## amorphous Al<sub>3</sub>O<sub>3</sub>N network, reaction Al-O + NH3 → Al-NH2 + H-O of one molecule with one Al-O bond, at one 1.78 Å bond picked for a low transition state and for a low product, with the attacked Al bonded to 4 O and 1 N, and the leaving O to 3 Al at angles of 131° and 134° to the bond
rev-vdW-DF2 on r2SCAN+rVV10 geometries results
remark: not checked against measurements; a learned potential made the glass; other bonds change too; the search is unsure in glasses with a metal
ΔE(free molecule + empty glass → pre-reaction complex): 0.67 eV

## (101) surface of α-cristobalite SiO<sub>2</sub> with 4.9 Q³ silanols/nm², band of the scissor of CH2 bonded to two C (mixed with the bend of CH bonded to two C and Ir; C-C stretch of CH bonded to two C and Ir; 5 modes per cell) at the reacting site after the step O-H* + Ir(EtCp)(cod) → O-Ir(cod)* + EtCpH (cod = 1,5-cyclooctadiene), cell area 1.6 nm²
r2SCAN+rVV10 results
remark: such values missed their lab check in r2SCAN+rVV10; the product may have lower forms
min. harmonic freq. in the band: 1452 cm⁻¹
harmonic vibrational frequency of the band's highest mode: 1504 cm⁻¹
harmonic wavenumber ν̃ probed by a surface-normal electric field: 1491 cm⁻¹
harmonic wavenumber ν̃ probed by an in-plane electric field: 1468 cm⁻¹

## an extra Ir atom in amorphous Ta2O5, charge +3, Fermi level at mid-gap, mean over cells' lowest sites
DD-PBE0 on r2SCAN geometries results
remark: not checked against measurements; a learned potential made the glass
solution energy relative to an isolated Ir atom: -5.05 eV

## reconstructed, initially unterminated m-HfO<sub>2</sub>(001) with 2 Cl substituting for each O (2.8 per nm²), recoil ejection of HfCl from the surface, Hf at z<sub>top</sub> − 3.62 Å (z<sub>top</sub> = highest atom), HfCl kicked as one unit along the outward normal with its shared ligands, bonded to the surface via 5 Hf-O, 1 Hf-Cl and 1 Cl-Hf, A = 1.06 nm², T = 0 K, 25.31 eV recoil, single trajectory, fragment = kicked atoms + ligands that went with them − any that came off
r2SCAN molecular dynamics results
peak retarding force on the leaving fragment: 7.18 eV/Å
rise of the leaving fragment at the point of greatest force pulling it back: 0.68 Å

## monoclinic zirconium(IV) oxide (space group P2<sub>1</sub>/c, #14), Mg–C complex (Mg<sub>Zr</sub>–C<sub>O</sub>), charge +1, spin 1/2, on the O site with 3 Zr at a mean 2.09 Å, about C1 symmetry, nucleus: O with 4 Zr at 2.14 to 2.33 Å, 2.62 Å from the atom with the most spin
HSE results
remark: this charge is never the stable one
PAW-sphere p spin population of the atom: 0.007 electrons

## solid Sc(C5HMe4)3 (C5HMe4 has SMILES Cc1c(C)c(C)[cH-]c1C), molecular crystal, space group R-3, 2 formula units per primitive cell, hypothetical packing copied from the Lu analogue
rev-vdW-DF2 results
remark: this method missed its lab check on differences between like compounds; probably too high, as the crystal has no thermal expansion or disorder
molar entropy of sublimation at T = 298 K and p = 1 bar: 240 J/(mol K)

## amorphous Ru<sub>70</sub>Ta<sub>30</sub> with one Ru atom replaced by La, unweighted average over sites
PBEsol on r2SCAN geometries results
remark: the same calculation in r2SCAN missed its lab check; a learned potential made the glass; some hops differ from the host atom's; only 1 site gave a value; sites were chosen for an easy hop of the host's atom
vacancy-assisted diffusion activation energy measured from the Ru self-diffusion value (difference of migration barriers, less the binding to the vacancy): -2.96 eV

## elemental tin (space group I4<sub>1</sub>/amd, #141), tI4 white-tin structure, shear on (010) along [100], others relaxed
RPBE results
true (Cauchy) shear stress when sheared by 1.4%: 0.29 GPa
true (Cauchy) shear stress when sheared by 3.5%: 0.70 GPa
true (Cauchy) shear stress when sheared by 4.4%: 0.86 GPa
true (Cauchy) shear stress when sheared by 4.8%: 0.93 GPa

## atomic H coadsorbed with a pre-existing Ni adlayer (13.0 atoms nm⁻²) on Si-terminated NiSi<sub>2</sub>(111), surface cell area 1.15 nm²
rev-vdW-DF2 results
shortest interfacial H–Ni bond, adsorbate H to surface Ni: 1.65 Å

## trinickel aluminide (space group Pm-3m, #221), interstitial Br (Br<sub>i</sub>) diffusion, bromine kicking out lattice Ni, top saddle of the three-dimensional diffusion network, Br next to 5 Ni and 2 Al, host Ni pushed off their sites
r²SCAN results
remark: run without spin, though r2SCAN would give the crystal moments
closest Br-Ni contact: 2.09 Å
closest Br-Al contact: 2.71 Å
Br–vacancy distance (vacancy on the nearest ideal Ni site): 0.89 Å

## N replacing O near the interface of an amorphous Al<sub>2</sub>O<sub>3</sub> layer on amorphous InGaZn<sub>4</sub>O<sub>7</sub>, a-InGaZn<sub>4</sub>O<sub>7</sub> side, 1.0 Å from interface 1, local coordination 1 Al + 2 Ga + 1 Zn
HSE results
remark: one site in one model; a metastable level; the glass itself may hold the carrier; includes a wider rearrangement of the stack; not converged with the cell's size; this method missed its lab check
Fermi level above the amorphous InGaZn<sub>4</sub>O<sub>7</sub> VBM at which charge states +4 and +3 have equal formation energy: 0.74 eV
(+4/+3) charge transition level below the CBM of amorphous InGaZn<sub>4</sub>O<sub>7</sub>: 1.73 eV
Fermi level above the amorphous Al<sub>2</sub>O<sub>3</sub> VBM at which charge states +4 and +3 have equal formation energy: 0.57 eV
(+4/+3) charge transition level below the CBM of amorphous Al<sub>2</sub>O<sub>3</sub>: 4.87 eV

## gaseous SnH2Cl2
ωB97X-D3(BJ) results
magnitude of the dipole moment: 2.67 D

## Ge(111) with one H atom bonded to every first-layer Ge atom, reaction Ge-H* + ZnEt2 → Ge-ZnEt* + C2H6 (ligand exchange on a hydrogen-ended surface), 1.25 nm² surface cell
r2SCAN+rVV10 results
remark: not checked against measurements
adsorption energy before reaction (negative if bound): -0.42 eV
energy of reaction between isolated reactants and isolated products: -1.26 eV
ΔE<sub>rxn</sub> from the separated reactants to the adsorbed products, prior to desorption: -1.50 eV
energy required to desorb the gaseous product: 0.24 eV

## amorphous In-Ga oxide (In:Ga = 2:1), O atom (bonded to 1 In and 2 Ga; 2.89 Å from the defect) at an O vacancy holding two H (charge 0; as two H on metals; the missing O was bonded to 1 In and 2 Ga; nearest metals Ga at 1.9 Å, Ga at 2.0 Å, In at 2.5 Å, In at 3.1 Å and In at 3.3 Å)
LAK on r2SCAN geometries results
remark: such values missed their lab check; a learned potential made the glass
NQCC C_Q for ¹⁷O: 4.68 MHz

## amorphous multicomponent oxide with In, Ga and Zn cations in a mole ratio of 3:1:2, In atom (bonded to 5 O; to 6 O without the defect; 2.63 Å from the defect) at an O vacancy (charge +2; the missing O was bonded to 2 In and 1 Zn; nearest metals Zn at 2.2 Å, In at 2.6 Å, In at 2.6 Å, Zn at 2.9 Å and In at 3.1 Å)
LAK on r2SCAN geometries results
remark: such values missed their lab check, which had only other elements; a learned potential made the glass
QCC C_Q for In-115: -279 MHz

## Ge vacancy near the SiO<sub>2</sub>/Ge(001) interface, on the Ge side, 3.4 Å from interface 1, site with 4 Ge nearest neighbors, Fermi level at the Ge valence band maximum, Ge reservoir
HISS results
remark: one site in one model; a nearby site is lower; a lower state of another sort isn't counted; not converged with the cell's size; not checked against measurements
formation energy (q = 0): 3.93 eV

## amorphous In-Ga-Zn oxide (In:Ga:Zn = 10:1:1), O atom (bonded to 3 In and 1 Zn; 3.04 Å from the defect) at an O vacancy holding two H (charge 0; as two H on metals; the missing O was bonded to 3 In and 1 Ga; nearest metals Ga at 1.8 Å, In at 2.3 Å, In at 2.4 Å, In at 2.5 Å and In at 3.6 Å)
r²SCAN results
remark: such values missed their lab check; a learned potential made the glass; includes a lasting rearrangement of the glass
NQCC C_Q for ¹⁷O: 3.34 MHz
quadrupolar asymmetry: 0.19

## non-crystalline In-Ga oxide of metal composition In:Ga = 1:5, Ga atom (neighbours O at 1.84, 1.85, 1.87 and 1.89 Å; nearest metal Ga at 3.17 Å; 3.3 Å from the defect) at interstitial H (charge +1; as a hydroxyl; nearest metals Ga at 2.4 Å, Ga at 2.5 Å, Ga at 2.6 Å, Ga at 2.8 Å and Ga at 3.1 Å)
LAK on r2SCAN geometries results
remark: such values missed their lab check; a learned potential made the glass; includes a lasting rearrangement of the glass
C_Q(⁷¹Ga): 3.4 MHz
quadrupolar asymmetry: 0.77

## the gas-phase dissociative electron attachment e⁻ + VCl3(NEt2) → VCl2(NEt2)⁻ + Cl
r2SCAN-D4//ωB97X-D3(BJ) results
remark: not checked against measurements
reaction threshold energy from thermochemistry at 0 K: 2.19 eV

## elementary step Mo(C<sub>6</sub>H<sub>6</sub>)(CO)<sub>3</sub>(ads) → Mo(cyclo[CCHCHCHCHCH])(CO)<sub>3</sub>(ads) + H(ads) on Mo(110) precovered with 9.1 CO nm⁻², surface cell area 1.75 nm²
r2SCAN+rVV10//rev-vdW-DF2 results
remark: the same calculation in rev-vdW-DF2 missed its lab check on clean surfaces' barriers; the barrier may be too high, as the path starts above the reactants' lowest state; it binds differently on the clean surface
transition-state energy relative to that on the clean surface, both referenced to the gas phase: 2.18 eV

## amorphous Si<sub>3</sub>N<sub>4</sub> (NH<sub>2</sub>: 4.3 nm⁻², NH: 4.3 nm⁻²), Si atom (in a molecule with no bond to the surface; bonded to N and 3 C) of intact adsorbed SiMe3(NMe2), adsorbate coverage of 0.86 per nm²
HSE06 ΔSCF on r2SCAN+rVV10 geometries results
remark: not checked against measurements; one small patch, and a learned potential made the glass; the surface is metastable, as it has a lower form
Si 2p3/2 core-level shift relative to Si bonded to N and 3 C in gas-phase SiMe3(NMe2): -0.60 eV

## initial complex of TiH<sub>2</sub>Cl<sub>2</sub> with BH<sub>3</sub> on the gas-phase ligand-exchange pathway to TiH<sub>3</sub>Cl + BH<sub>2</sub>Cl, singlet state
ωB97X-D3(BJ) results
Mayer bond order of the additional H–B bond between the two reactants: 0.70
Hirshfeld fragment charge (first reactant): 0.09 e

## Ge dangling bond with three Ge back-bonds in the near-interface region of Ge(001) covered by GeO<sub>2</sub>, 0.9 Å into the Ge from interface 1, total charge 0, reaction: Ge• + HCl → Ge-Cl + H
r2SCAN+rVV10 + transition-state theory with a kT/h prefactor results
remark: one path at one site in one model; an end point may not be fully relaxed; may include a change elsewhere in the stack; not checked against measurements
lg(k<sub>f</sub>/s⁻¹), ZPE-corrected, at 125 °C: -3.4
lg(k<sub>f</sub>/s⁻¹), ZPE-corrected, at 400 °C: 3.5
log10 of the ZPE-corrected reverse rate constant in s⁻¹ at 125 °C: 9.7
log10 of the ZPE-corrected reverse rate constant in s⁻¹ at 400 °C: 11.2

## zincite (zinc monoxide), vacancy–S complex (V<sub>Zn</sub>–S<sub>O</sub>), charge -1, spin 1/2, about Cs symmetry, nucleus: O with 3 Zn at 1.90 Å, 2.99 Å from the atom with the most spin
HSE results
remark: this charge is never the stable one
oxygen-17 hyperfine interaction tensor eigenvalue closest to zero: -4.00 MHz
intermediate-magnitude principal value of the ¹⁷O hyperfine tensor: -4.09 MHz
¹⁷O principal hyperfine coupling constant (largest in magnitude): -53.3 MHz
core-polarization contribution to the ¹⁷O isotropic hyperfine coupling constant: 14.2 MHz

## SiH<sub>2</sub>Cl<sub>2</sub>* → SiHCl<sub>2</sub>* + H* on Si-terminated IrSi(011) (b < a < c) with 8.9 Cl nm⁻² preadsorbed, surface cell area 1.57 nm²
RPBE//rev-vdW-DF2 results
apparent activation barrier, referenced to the gas-phase reactant: 2.20 eV
transition-state energy relative to that on the clean surface, both referenced to the gas phase: 1.83 eV

## HI* on Al/Cu-terminated η2-CuAl(001), Miller indices in the b < c < a setting
r2SCAN+rVV10//rev-vdW-DF2 results
remark: the same calculation in rev-vdW-DF2 missed its lab check on binding energies; some starts fell apart, so it may be short-lived
adsorption Gibbs free energy ΔG<sub>ads</sub>(T, p) at T = 200 °C and p = 10 Pa, harmonic approximation: 0.66 eV
adsorption Gibbs free energy ΔG<sub>ads</sub>(T, p) at T = 300 °C and p = 10 Pa, harmonic approximation: 0.87 eV
adsorption Gibbs free energy ΔG<sub>ads</sub>(T, p) at T = 400 °C and p = 10 Pa, harmonic approximation: 1.08 eV

## the reaction Ni(CH2CHCH2)(Cp)* → Ni(CH2CHCH2)* + (Cp)* on Ni/Si-terminated NiSi(111) precovered with 2.6 N(CH3)2 per nm², 1.16 nm² cell
harmonic transition-state theory on rev-vdW-DF2 results
remark: this method missed its lab check on clean surfaces' barriers; the barrier may be too high, as the path starts above the reactants' lowest state; the layer rearranges into a higher form than its reference, and a lower one may exist; any barrier to entering the layer is left out; may be too fast, as any rise to the separated fragments isn't counted
common logarithm of the reaction probability per surface collision from the gas phase at 300 °C, layer blocking not included: -1.4

## amorphous multicomponent oxide with In, Ga and Zn cations in a mole ratio of 1:2:1, O atom (bonded to 3 Ga; to 3 Ga and 1 Zn without the defect; 2.93 Å from the defect) at interstitial H (charge -1; as H on metal; nearest metals Ga at 1.5 Å, Zn at 2.3 Å, Ga at 3.1 Å, Ga at 3.2 Å and Ga at 3.2 Å)
LAK on r2SCAN geometries results
remark: such values missed their lab check; a learned potential made the glass; usually not the lowest form at this charge
NQCC C_Q for ¹⁷O: 4.39 MHz

## non-crystalline Ga-Zn oxide of metal composition Ga:Zn = 1:1, O atom (bonded to 2 Ga and 1 Zn; 2.85 Å from the defect) at interstitial H (charge -1; as H on metal; nearest metals Zn at 1.7 Å, Zn at 1.7 Å, Zn at 3.2 Å, Ga at 3.3 Å and Ga at 3.3 Å)
LAK on r2SCAN geometries results
remark: such values missed their lab check; a learned potential made the glass; usually not the lowest form at this charge
NQCC C_Q for ¹⁷O: 5.45 MHz

## subsurface interstitial F under the Al-terminated γ-TiAl(110) surface, indices of the four-atom cell, the most weakly bound atom of an adsorbed layer of 4.4 F atoms/nm² (3 per cell), with the others left on the surface, most stable site 2.15 to 5 Å deep
BEEF-vdW on rescaled rev-vdW-DF2 geometries results
remark: the same calculation in rev-vdW-DF2 missed its lab check on pure metals
ΔE vs. F(ads): 2.76 eV

## rutile GeO2 (space group P42/mnm), vacancy of O next to a vacancy of O, charge +1, spin 1/2, about C2h symmetry, nucleus: O with 3 Ge at 1.86 to 1.87 Å, 1.86 Å from the atom with the most spin, mean of 2 alike
HSE results
isotropic ¹⁷O hyperfine constant A<sub>iso</sub>: -45.7 MHz
axial component of the ¹⁷O hyperfine tensor, (A∥ − A<sub>iso</sub>)/2: -7.22 MHz
¹⁷O quadrupole coupling constant: 7.79 MHz
η<sub>EFG</sub>: 0.08
Voronoi atomic spin population ρ: 0.045 electrons
local s-channel spin population (PAW-sphere projection): 0.005 electrons

## inward hopping of O atoms at the Ti<sub>5</sub>Si<sub>3</sub>(0001) surface with Si/Ti termination, O coverage 4.2 nm⁻² (2 per cell), least strongly bound atom, lowest-energy adsorption site → lowest-energy subsurface site (depth ≤ 2.15 Å), others stay on the surface
RPBE + harmonic transition-state theory on rescaled rev-vdW-DF2 geometries and vibrations results
remark: not checked against measurements; the saddle leads to a state with another adatom moved
lg(k/s⁻¹) at 200 °C: -0.1
lg(k/s⁻¹) at 300 °C: 2.2
lg(k/s⁻¹) at 400 °C: 3.7